DFT results

compound & symmetry & experiment & theory & result \\
\hline
orthorhombic strontium zincate (SrZnO2) & #62 & - & r2SCAN meta-GGA & density 5.59 g/cm^3; E_compound − E_competing phases -13 meV per atom; crystal binding energy relative to isolated atoms 4.56 eV/atom \\
hexagonal HfTa2B6 & #191 & - & DFT (PBE) & density 11.82 g/cm^3; E_compound − E_competing phases -1 meV per atom; crystal binding energy relative to isolated atoms 7.46 eV/atom; density of states at the Fermi level 0.23 per eV per atom \\
rhombohedral MnRuO3 & #148 & - & r²SCAN+U & density 6.23 g/cm^3; E_compound − E_competing phases 55 meV per atom; density of states at the Fermi level 0.44 per eV per atom \\
rhombohedral Mn2Co3Sb2 & #160 & - & DFT (PBE) & density 8.55 g/cm^3; E_compound − E_competing phases 1 meV per atom; crystal binding energy relative to isolated atoms 4.12 eV/atom; density of states at the Fermi level 0.30 per eV per atom \\
orthorhombic CsNaH2 & #63 & - & r2SCAN meta-GGA & density 2.76 g/cm^3; E_compound − E_competing phases 21 meV per atom; crystal binding energy relative to isolated atoms 1.86 eV/atom \\
cubic BaReO3 & #221 & - & r2SCAN meta-GGA & density 9.35 g/cm^3; E_compound − E_competing phases 36 meV per atom; crystal binding energy relative to isolated atoms 5.93 eV/atom \\
orthorhombic La2ZrS5 & #55 & La2ZrS5 (Pnma): density 5.065 g/cm³ (X-ray) & r²SCAN+rVV10 & density 4.86 g/cm^3; crystal binding energy relative to isolated atoms 6.01 eV/atom \\
rhombohedral Ba2BiSbO6 & #148 & - & DFT (PBE) & density 7.21 g/cm^3; E_compound − E_competing phases -28 meV per atom; crystal binding energy relative to isolated atoms 4.78 eV/atom \\